Computed values

Ru/Ir(111) (single Ru adatom, 0.25 ML C); r²SCAN+rVV10 (remark: the added element's arrangement is assumed); distance to the nearest C atom (at its lowest site) 1.88 Å; height above the clean surface's outermost atom (at its lowest site) 1.08 Å; Bader charge (at its lowest site) 0.57 e; magnitude of its Hirshfeld spin moment (at its lowest site) 0.00 μB
Pca2₁ HfO2 with 18.8% Ho on cation sites, compensated by vacancies on 4.69% of O sites, fully relaxed Hf26Ho6O61 supercell, one special quasi-random structure; r²SCAN+rVV10 (remark: the polar phase is strongly distorted); density 10.095 g/cm³; effective polar phonon frequency 266 cm-1
inward diffusion of O at the TiN(100) surface, adsorbed oxygen at 5.6 atoms per nm² (4 per cell), only the most loosely bound atom leaving the adlayer, from its most favorable surface site to its most favorable site at most 2.15 Å below the surface; RPBE on rescaled rev-vdW-DF2 geometries (remark: not checked against measurements; metastable, as a structure with a displaced host atom lies lower; a lower route may have been missed); overall barrier (without zero-point energy) 2.71 eV
Σ7 (321)[-111] symmetric tilt grain boundary in fcc Cu, extension normal to the interface at 0 K, in-plane cell vectors frozen, 50-site bicrystal, minimum width 4.4 Å, interfaces 12 Å apart, 450 eV kinetic energy cutoff, strain relative to the solute-free bicrystal length, tensile stress positive; r2SCAN meta-GGA; normal stress (at 0% strain) -0.3 GPa; normal stress (at 3% strain) 5.4 GPa; normal stress (at 6% strain) 9.7 GPa; normal stress (at 9% strain) 13.0 GPa; normal stress (at 12% strain) 15.2 GPa; normal stress (at 13.5% strain) 15.6 GPa
gas-phase reaction TiCl3(OMe) → TiCl2(OMe) + Cl; a collision-limit estimate on PBE0-D3(BJ) (remark: not checked against measurements); log10 of an upper bound on the high-pressure rate constant in s⁻¹ (200 °C) -24.8; log10 of an upper bound on the high-pressure rate constant in s⁻¹ (300 °C) -17.4; log10 of an upper bound on the high-pressure rate constant in s⁻¹ (400 °C) -12.3
dissociation of Ru(PF3)5* into Ru(PF3)4* and PF3* on the Ru(0001) surface precovered with PF3 at 1.9 nm⁻², lateral cell area: 1.59 nm²; rev-vdW-DF2 (remark: the saddle is mainly another motion than the bond's breaking; further bonds break past the saddle); Ru-P distance in the transition state (breaking bond) 2.32 Å; magnitude of the transition state's imaginary frequency (rigid slab) 52 cm-1; net Bader charge on the adsorbate in the transition state 0.02 e; zero-point correction to the forward barrier 0.00 eV
[CuI(H2O)3] + I⁻ = [CuI2(H2O)2]⁻ + H2O in water; ωB97M-V/SMD//B3LYP-D4 with 12 explicit outer waters (remark: this method missed its lab check; the method's mean absolute error on like measurements is 2.5 log units); log10 of the binding constant at 25 °C 1.9; standard Gibbs energy of reaction at 25 °C -11.1 kJ/mol
wurtzite ZnO(10-10) face after fluorination to 11.9 F atoms per nm², surface Zn atom (bonded to F and 2 O, and to Cl of the adsorbate; 1.0 Å below the adsorbate-free surface's top heavy atom) beside reacted BCl3 (split into BCl2 (on O) and Cl (on Zn)), θ = 0.75 nm⁻²; r²SCAN+rVV10 (remark: the surface is metastable, as it has a lower form; other products may be lower); bond length Zn-F 1.92 Å; shortest bond length Zn-O 2.02 Å; longest bond length Zn-O 2.11 Å; bond length Zn-Cl (to the adsorbate) 2.22 Å
t-ZrO2 (110) slab in vacuum (P42/nmc, 6 cation layers), planes indexed using lattice constants 3.6, 3.6, 5.2 Å, surface oxygen replaced by NH, 1 on each face of the 26 Å² cell; r²SCAN on r²SCAN+rVV10 geometries (remark: not checked against measurements; the bare film is only metastable; it may have no barrier to the lower form; only metastable); energy change from the bare film (per O replaced by NH, taking up NH3 and giving off H2O, negative if favorable) 1.005 eV
N DB (two Si backbonds) + F near the Si3N4/Si(001) interface, 4.4 Å deep in a-Si3N4, measured from interface 1; r2SCAN meta-GGA (remark: one site in one model; the site was built around H, so may be tight; a lower structure may be missing; not checked against measurements); binding energy (positive if bound) relative to a free F atom (Fermi level at the VBM of Si) 2.04 eV; binding energy (positive if bound) relative to a free F atom (Fermi level at mid-gap of Si) 1.66 eV; binding energy (positive if bound) relative to a free F atom (Fermi level at the CBM of Si) 1.28 eV
amorphous Si2N2O, reaction Si-O + CH3OH → Si-OCH3 + H-O of one molecule with one Si-O bond, lowest found in a search over such bonds; PBE0-D3(BJ) on r²SCAN+rVV10 geometries (remark: barely checked against measurements; a learned potential made the glass; probably about 0.2 eV too low, to judge by coupled cluster on molecules; the attacked bond doesn't fully break); transition-state energy (relative to the free gas and the empty glass) -0.08 eV
amorphous In-Ga-Zn-O (In:Ga:Zn = 2:3:1), O atom (neighbours In at 2.05 Å (which has 4 O), In at 2.08 Å (5 O), In at 2.11 Å (5 O)), undefected host, quenched structure no. 7, broadening width 1 eV, energies corrected to reproduce the experimental peak in ZnO; LAK with a full core hole on r²SCAN geometries (remark: not checked against measurements; a learned potential made the glass); peak cross-section of the O K-edge absorption (1st of 3 peaks) 0.81 Mb; peak cross-section of the O K-edge absorption (2nd of 3 peaks) 0.95 Mb; peak cross-section of the O K-edge absorption (3rd of 3 peaks) 0.83 Mb
AlH(CH3)2_ad on the mixed Al–Sc termination of Al3Sc(111) already covered by Sc adatoms at an areal density of 10.3 nm⁻², lateral cell area: 1.16 nm²; rev-vdW-DF2 (remark: this method missed its lab check on clean surfaces; the program warned about an electronic state; it may split as it lands); adsorption energy (negative if bound) -2.67 eV
bare Nb(110), reaction WCl5 → WCl4* + Cl* (dissociative adsorption), 1.23 nm² cell; rev-vdW-DF2//r²SCAN+rVV10 (remark: r2SCAN+rVV10 missed its lab check on barriers; other bonds change too); reverse barrier 0.89 eV
wurtzite aluminum nitride, carbon-for-nitrogen substitution adjacent to a boron-for-aluminum substitution, charge +2, Cs symmetry, local vibrational mode: the highest of 2, shared by the defect's B and C; HSE06 at r²SCAN's lattice; harmonic wavenumber 1202 cm-1
V_O + F near the interface of a-La2O3 on a-SiO2, 0.5 Å deep in a-La2O3, measured from interface 1; r2SCAN meta-GGA (remark: one site in one model; includes a wider rearrangement of the stack; the same calculation in HSE06 missed its lab check); transition level above valence band of amorphous La2O3 (+1/-1) 2.73 eV
Ga dangling bond with three N back-bonds plus an added S atom near the interface between Si3N4 and the polar faces of GaN, depth 0.6 Å in the GaN, Ga-polar (0001) face against Si3N4, interface 1; r2SCAN meta-GGA (remark: one site in one model; a metastable level in HSE06; a lower structure may be missing; the passivant also bonds to other atoms; its rebonding leaves an atom further out short of a bond; the same calculation in HSE06 missed its lab check); transition level above valence band of GaN (+1/0) 1.29 eV
V_S–F pair near the amorphous Al2O3/1L MoS2 heterointerface, 1L-MoS2 side of interface 1, defect-interface separation 1.5 Å; r²SCAN+rVV10 (remark: one site in one model; not checked against measurements); passivation reaction energy (negative if exothermic) exchanging atoms with F2 molecules (Fermi level at mid-gap of monolayer MoS2) -3.88 eV; passivation reaction energy (negative if exothermic) from HF, releasing 1/2 H2 (Fermi level at mid-gap of monolayer MoS2) -1.06 eV
monoclinic (P21/c) Hf0.5Zr0.5O2 where Y occupies 3.12% of the cation sites and F occupies 1.56% of the anion sites, fully relaxed Zr16Hf15YO63F supercell, one special quasi-random structure; DFT-LDA (remark: not checked against measurements); mean optical permittivity 5.08
HfZrO4 (Pc), W on Hf's site next to interstitial H, polar orthorhombic phase, Hf and Zr in alternate (001) planes, charge -1, spin 1, about C1 symmetry, nucleus: O with 1 W at 2.14 Å, 2 Zr at 2.14 to 2.23 Å and 1 Hf at 2.28 Å, 2.14 Å from the atom with the most spin; HSE06 hybrid DFT; isotropic ¹⁷O hyperfine coupling a -5.83 MHz; axial ¹⁷O hyperfine coupling b (A∥ = a + 2b) 3.00 MHz; quadrupole coupling eQVzz/h of ¹⁷O -1.59 MHz; field-gradient asymmetry η 0.89; net spin on the atom (in its Voronoi cell) 0.084 electrons; net s spin on the atom (in its PAW sphere) 0.001 electrons
aqueous conversion of [Zr(C8H4O4)(OH)2(H2O)3] (capped octahedral, singlet, ligand bound by 2 carboxyl O) to [Zr(C8H5O4)(OH)3(H2O)2] (octahedral, singlet, ligand bound by 1 carboxyl O, protonated at carboxyl O), balanced by liquid water; ligand, in any protonation state: phthalate; LC-ωPBE-D3(BJ)/SMD//B3LYP-D4 with no outer waters (remark: not checked against measurements); standard Gibbs energy change at 25 °C 3.5 kJ/mol
rhodium silicide (Pnma, #62), interstitial zinc; PBEsol on r²SCAN geometries (remark: not checked against measurements); solution energy (against bulk Zn) 2.63 eV
a regular Hf-O bond near the interface of HfSiO4 on Si(001), 1.4 Å into the amorphous HfSiO4 from interface 1, the upper (001) face of Si against HfSiO4, total charge 0, reaction: Hf-O + H2 → Hf-H + H-O; RPBE (remark: one path at one site in one model; not checked against measurements); energy of the initial state relative to the neutral site alone and H2 in the gas 0.52 eV; energy of the transition state relative to the neutral site alone and H2 in the gas 3.19 eV; energy of the final state relative to the neutral site alone and H2 in the gas 2.96 eV
the aqueous cleavage of the Si-Si bond of SiF3-Si(SiH3)2GeH3 (a cluster model of SiGe) by water, 3 further explicit waters, in pure water, an alternative to the lowest path found, associative path; PBE0-D3(BJ)/SMD//B3LYP-D4 (remark: this method missed its lab check); Gibbs energy barrier at 25 °C (largest rise from the reactants or any minimum reached first) 72.5 kJ/mol
(100) silicon with a 2×1 dimer reconstruction and every dimer atom singly H-terminated, etch step (*Si)2(*SiH)CH + F2(g) → (*Si)(*SiH)CHF + *SiF (F2 breaking the C-Si back bond; C in place of the reacting Si atom), 1.18 nm² slab model; r²SCAN+rVV10 (remark: its k-points omit Γ, so the gap may be too wide); highest occupied level of the slab (before the step, relative to vacuum) -5.20 eV; lowest unoccupied level of the slab (before the step, relative to vacuum) -3.56 eV; highest occupied level of the slab (after the step, with any gaseous product gone, relative to vacuum) -5.48 eV; lowest unoccupied level of the slab (after the step, with any gaseous product gone, relative to vacuum) -3.65 eV
amorphous In-Ga-Zn-O (In:Ga:Zn = 3:1:2), O atom (bonded to 1 In, 1 Ga and 2 Zn; 2.72 Å from the defect) at an O vacancy holding one H (charge -1; as H on metal; the missing O was bonded to 1 In and 3 Zn; nearest metals Zn at 1.7 Å, Zn at 1.9 Å, In at 2.0 Å, Zn at 2.1 Å and Zn at 3.3 Å); LAK on r²SCAN geometries (remark: such values missed their lab check; a learned potential made the glass; it may ionize in a larger cell; metals trap two of the electrons, and in HSE06 such forms are almost never as stable as charge +1); quadrupole coupling C_Q of ¹⁷O 2.16 MHz
t-HfO2 (101) slab in vacuum (P42/nmc, 6 cation layers), indexed on a 3.6 × 3.6 × 5.2 Å cell, with 2 H2O taken up on each face, doped with 1 La for Hf and 1 interstitial H per 45 Å² cell, dopants in the second cation layer at the face with the lower vacuum level before doping; r²SCAN+rVV10 (remark: not checked against measurements; the doped film is only metastable); mean effective coordination number of La 7.7; mean bond length of La 2.450 Å; mean Bader charge of La 2.17 e; shortest distance from La to H 4.22 Å; mean change in the bond vectors far from the dopants 0.14 Å
metallic rhodium (Fm-3m, #225), substitutional-interstitial Al-N pair (Al on the Rh site), 108-site cell, d_pair = 4.27 Å, 1 host neighbor in common, CN(N–Rh) = 6; r2SCAN meta-GGA (remark: not checked against measurements); binding energy (positive if they attract) 0.069 eV
amorphous In-Ga-Zn oxide (In:Ga:Zn = 1:2:1), 12 O atoms (those within 4 Å of the defect) at an O vacancy (charge +2; the missing O was bonded to 2 Ga and 1 Zn; nearest metals Ga at 2.5 Å, Zn at 2.7 Å, Ga at 2.7 Å, Ga at 2.9 Å and Ga at 3.1 Å); r2SCAN meta-GGA (remark: not checked against measurements; a learned potential made the glass; without the cell's charged background, about 0.2 eV higher per unit of positive charge); mean initial-state O 1s binding-energy shift (relative to the same atoms without the defect) 0.22 eV
β-gallia (C2/m, #12), zirconium-for-gallium substitution adjacent to a calcium-for-gallium substitution, charge +1, spin 1/2, on the Ga site with 6 O at a mean 2.00 Å and the Ga site with 6 O at a mean 2.00 Å, about C1 symmetry, nucleus: Ga with 4 O at 1.80 to 1.91 Å, 1.91 Å from the atom with the most spin; r²SCAN on HSE06 geometries (remark: the isotropic part lacks core polarization; in a test radical the isotropic part was over 25% off the all-electron value); isotropic ⁶⁹Ga hyperfine coupling a -73.8 MHz; axial ⁶⁹Ga hyperfine coupling b (A∥ = a + 2b) 1.45 MHz
gaseous MnCp(CO)2(PH3), name: dicarbonyl(cyclopentadienyl)(phosphine)manganese; binary-encounter-Bethe (BEB) theory on G0W0 levels//ωB97X-D3(BJ) (remark: not checked against measurements); peak total electron-impact ionization cross section 27.3 Å²; electron energy at the peak of the ionization cross section 80 eV
the reaction SiH2Br2* → SiHBr2* + H* on Si-terminated hexagonal MoSi2(10-11); harmonic transition-state theory on r²SCAN+rVV10//rev-vdW-DF2 (remark: the same calculation in rev-vdW-DF2 missed its lab check on barriers; the surface itself rearranges; a bond is so stretched that an adsorbate may be little more than its pieces; the saddle is mainly another motion than the bond's breaking; further bonds break past the saddle); log10 of the backward rate constant in s⁻¹ (300 °C, per site at unit coverages) -0.6